DFT results

Calculations on the (100) facet of orthorhombic AlAsO4 (space group Cmmm) (film thickness 9.0 Å) with DFT (r2SCAN) yield an average nearest-neighbor distance of 1.794 angstrom, a separation of the film's two opposite outermost atomic planes of 8.372 angstrom and a minimum nearest-neighbour distance of 1.727 angstrom.
Calculations on the (11-20) surface of Fe5Ge (space group P-3m1) (4.0 Å film) with DFT (PBEsol) yield an average nearest-neighbor distance of 2.370 angstrom, a separation of the film's two opposite outermost atomic planes of 2.505 angstrom and a minimum nearest-neighbour distance of 2.347 angstrom.
Calculations on the (010) facet of monoclinic RhBi2 (space group P21/c) (film thickness 3.4 Å) with DFT (r2SCAN) yield an average nearest-neighbor distance of 2.606 angstrom, a separation of the film's two opposite outermost atomic planes of 2.738 angstrom and a minimum nearest-neighbour distance of 2.580 angstrom.
With DFT (PBEsol), we obtain for the (100) facet of tetragonal Ru2CoAl3 (space group P4/nmm) (film thickness 10.4 Å) an average nearest-neighbor distance of 2.508 angstrom, a separation of the film's two opposite outermost atomic planes of 8.329 angstrom and a minimum nearest-neighbour distance of 2.449 angstrom.
Calculations on the (11-20) surface of BaCaAu2As2 (space group P-3m1) (8.9 Å film) with DFT (PBEsol) yield an average nearest-neighbor distance of 2.729 angstrom, a separation of the film's two opposite outermost atomic planes of 6.860 angstrom and a minimum nearest-neighbour distance of 2.523 angstrom.
Calculations on the (11-20) facet of trigonal Zr2Ni4ZnAl (space group P-3m1) (film thickness 10.1 Å) with DFT (r2SCAN) yield an average nearest-neighbor distance of 2.468 angstrom, a separation of the film's two opposite outermost atomic planes of 8.210 angstrom and a minimum nearest-neighbour distance of 2.402 angstrom.
Calculations on the (110) facet of cubic VCrMnSi (space group F-43m) (film thickness 4.0 Å) with DFT (r2SCAN) (remark: doubtful) yield an average nearest-neighbor distance of 2.454 angstrom, a separation of the film's two opposite outermost atomic planes of 2.310 angstrom and a minimum nearest-neighbour distance of 2.433 angstrom.
Calculations on the (110) surface of MgAu2Bi (space group P4/mmm) (4.8 Å film) with DFT (r2SCAN) yield an average nearest-neighbor distance of 2.811 angstrom, a separation of the film's two opposite outermost atomic planes of 2.747 angstrom and a minimum nearest-neighbour distance of 2.744 angstrom.
Calculations on the (100) facet of orthorhombic TiV2WN2 (space group Imm2) (film thickness 7.9 Å) with DFT (r2SCAN) yield an average nearest-neighbor distance of 1.953 angstrom, a separation of the film's two opposite outermost atomic planes of 6.655 angstrom and a minimum nearest-neighbour distance of 1.869 angstrom.
With DFT (r2SCAN), we obtain for the (010) surface of PdAu2Sn4 (space group C2/m) (6.3 Å film) an average nearest-neighbor distance of 2.699 angstrom, a separation of the film's two opposite outermost atomic planes of 5.112 angstrom and a minimum nearest-neighbour distance of 2.648 angstrom.
With DFT (r2SCAN), we obtain for the (100) facet of tetragonal CuZrP2 (space group P4/nmm) (film thickness 8.9 Å) an average nearest-neighbor distance of 2.458 angstrom, a separation of the film's two opposite outermost atomic planes of 7.258 angstrom and a minimum nearest-neighbour distance of 2.283 angstrom.
With DFT (r2SCAN), we obtain for the (100) facet of tetragonal BaMg2AuAg (space group I4mm) (film thickness 6.7 Å) an average nearest-neighbor distance of 2.901 angstrom, a separation of the film's two opposite outermost atomic planes of 4.501 angstrom and a minimum nearest-neighbour distance of 2.698 angstrom.
Calculations on the (11-20) facet of rhombohedral KTlI2 (space group R-3m) (film thickness 4.9 Å) with hybrid DFT (HSE06) yield an average nearest-neighbor distance of 3.290 angstrom, a separation of the film's two opposite outermost atomic planes of 2.300 angstrom and a minimum nearest-neighbour distance of 3.248 angstrom.
Calculations on the (11-20) facet of hexagonal SrCuAs (space group P63/mmc) (film thickness 6.3 Å) with DFT (r2SCAN) yield an average nearest-neighbor distance of 2.589 angstrom, a separation of the film's two opposite outermost atomic planes of 4.403 angstrom and a minimum nearest-neighbour distance of 2.326 angstrom.
Calculations on the (0001) surface of MgFe6Ge4 (space group R-3m) (6.5 Å film) with DFT (r2SCAN) yield an average nearest-neighbor distance of 2.564 angstrom, a separation of the film's two opposite outermost atomic planes of 5.470 angstrom and a minimum nearest-neighbour distance of 2.525 angstrom.
Calculations on the (001) facet of cubic Bi5Se8 (space group F-43m) (film thickness 11.9 Å) with DFT (r2SCAN) yield an average nearest-neighbor distance of 2.736 angstrom, a separation of the film's two opposite outermost atomic planes of 9.210 angstrom and a minimum nearest-neighbour distance of 2.703 angstrom.
Calculations on the (110) facet of cubic AlY (space group Pm-3m) (film thickness 7.6 Å) with DFT (PBEsol) yield an average nearest-neighbor distance of 3.087 angstrom, a separation of the film's two opposite outermost atomic planes of 5.199 angstrom and a minimum nearest-neighbour distance of 3.087 angstrom.
Calculations on the (11-20) facet of rhombohedral Li4BaBi2 (space group R-3m) (film thickness 12.1 Å) with hybrid DFT (HSE06) yield an average nearest-neighbor distance of 2.881 angstrom, a separation of the film's two opposite outermost atomic planes of 9.670 angstrom and a minimum nearest-neighbour distance of 2.675 angstrom.
Calculations on the (110) facet of tetragonal Ti5In4Ga (space group P4/mmm) (film thickness 4.1 Å) with DFT (r2SCAN) yield an average nearest-neighbor distance of 2.845 angstrom, a separation of the film's two opposite outermost atomic planes of 2.327 angstrom and a minimum nearest-neighbour distance of 2.733 angstrom.
With hybrid DFT (HSE06), we obtain for the (010) surface of Pb4SnS4Se (space group Imm2) (5.9 Å film) an average nearest-neighbor distance of 2.659 angstrom, a separation of the film's two opposite outermost atomic planes of 3.394 angstrom and a minimum nearest-neighbour distance of 2.551 angstrom.
Calculations on the (110) facet of tetragonal Ir3Rh5 (space group P4/mmm) (film thickness 7.6 Å) with DFT (r2SCAN) yield an average nearest-neighbor distance of 2.616 angstrom, a separation of the film's two opposite outermost atomic planes of 5.632 angstrom and a minimum nearest-neighbour distance of 2.606 angstrom.
With HSE06+D3, we obtain for a two-dimensional crystal of triclinic Re2SSe2Te (space group P-1) (layer number N = 1) an average nearest-neighbor distance of 2.430 angstrom, a thickness d from the bottommost to the topmost atom of 3.408 angstrom, a unit-cell edge length a of 6.593 angstrom and a lattice parameter b of 6.749 angstrom.
Calculations on the (11-20) facet of trigonal HgSbAs (space group P3m1) (film thickness 21.8 Å) with DFT (r2SCAN) yield an average nearest-neighbor distance of 2.807 angstrom, a separation of the film's two opposite outermost atomic planes of 20.41 angstrom and a minimum nearest-neighbour distance of 2.593 angstrom.
With DFT (r2SCAN), we obtain for the (100) facet of tetragonal LaRuFeP2 (space group I-4m2) (film thickness 7.8 Å) an average nearest-neighbor distance of 2.368 angstrom, a separation of the film's two opposite outermost atomic planes of 6.072 angstrom and a minimum nearest-neighbour distance of 2.174 angstrom.
With hybrid DFT (HSE06), we obtain for the (010) facet of orthorhombic HfGeO4 (space group P21212) (film thickness 10.0 Å) an average nearest-neighbor distance of 1.875 angstrom, a separation of the film's two opposite outermost atomic planes of 9.062 angstrom and a minimum nearest-neighbour distance of 1.769 angstrom.
With DFT (r2SCAN), we obtain for the (100) facet of tetragonal BaPt2Zn2 (space group I4/mmm) (film thickness 4.3 Å) an average nearest-neighbor distance of 2.660 angstrom, a separation of the film's two opposite outermost atomic planes of 2.369 angstrom and a minimum nearest-neighbour distance of 2.507 angstrom.
Calculations on the (10-11) facet of trigonal CaZn2P2 (space group P-3m1) (film thickness 6.1 Å) with DFT (r2SCAN) yield an average nearest-neighbor distance of 2.426 angstrom, a separation of the film's two opposite outermost atomic planes of 5.780 angstrom and a minimum nearest-neighbour distance of 2.290 angstrom.
With DFT (r2SCAN), we obtain for the (11-20) facet of trigonal VMo3Ga2C2 (space group P3m1) (film thickness 7.5 Å) an average nearest-neighbor distance of 2.176 angstrom, a separation of the film's two opposite outermost atomic planes of 6.284 angstrom and a minimum nearest-neighbour distance of 1.909 angstrom.
Calculations on a sheet of PtTe2 (space group P63mc) (3 layers) with r²SCAN+D3(BJ) yield an average nearest-neighbor distance of 2.688 angstrom, a thickness d from the bottommost to the topmost atom of 14.22 angstrom and an avg. interlayer spacing of 5.715 angstrom.
Calculations on the (11-20) facet of trigonal TiNb3C2P2 (space group P3m1) (film thickness 8.1 Å) with DFT (r2SCAN) yield an average nearest-neighbor distance of 2.217 angstrom, a separation of the film's two opposite outermost atomic planes of 7.063 angstrom and a minimum nearest-neighbour distance of 2.075 angstrom.
With r²SCAN+D3(BJ), we obtain for a two-dimensional crystal of tetragonal Cu2Bi2O2SSe (space group P4mm) (N = 2 layers) an average nearest-neighbor distance of 2.318 angstrom, a thickness d from the bottommost to the topmost atom of 15.71 angstrom and an avg. interlayer spacing of 8.862 angstrom.
With hybrid DFT (HSE06), we obtain for the (010) facet of orthorhombic PbCd3Se2Te2 (space group Amm2) (film thickness 10.1 Å) an average nearest-neighbor distance of 2.714 angstrom, a separation of the film's two opposite outermost atomic planes of 9.287 angstrom and a minimum nearest-neighbour distance of 2.597 angstrom.